crystal; space group; case; functional; length of lattice vector a [Å]; length of lattice vector b [Å]; unit-cell edge length c [Å]; mass density [g cm⁻³]; mean nearest-neighbor separation [Å]; shortest bond length from Pb to its first coordination sphere [Å]
PbPd2O3; Cmmm; at 8 GPa; r²SCAN; 4.066; 12.22; 3.254; 9.615; 2.115; 2.604